Q: What does HSE06 give for the C_O-Mg_Al complex in corundum (aluminum oxide) (charge -1, spin 1, about C1 symmetry, nucleus: O with 4 Al at 1.85 to 1.97 Å, 2.69 Å from the atom with the most spin)?
A: The principal component of A(¹⁷O) with the smallest absolute value is -11.2 MHz, the oxygen-17 hyperfine interaction tensor eigenvalue with the middle absolute value is -11.4 MHz, the ¹⁷O principal hyperfine coupling constant (largest in magnitude) is -21.4 MHz and the core-polarisation term of the isotropic ¹⁷O HFCC is 2.35 MHz.

Q: What does HSE06 give for the Ba_Hf-C_O complex in monoclinic hafnia in P2_1/c, No. 14 (charge +1, spin 1/2, on the O site with 3 Hf at a mean 2.08 Å, about C1 symmetry, nucleus: O with 4 Hf at 2.09 to 2.25 Å, 2.62 Å from the atom with the most spin) (remark: this charge is never the stable one)?
A: The principal component of A(¹⁷O) with the smallest absolute value is -9.39 MHz, the oxygen-17 hyperfine interaction tensor eigenvalue with the middle absolute value is -9.41 MHz, the ¹⁷O principal hyperfine coupling constant (largest in magnitude) is -18.6 MHz and the core-polarisation term of the isotropic ¹⁷O HFCC is 2.08 MHz.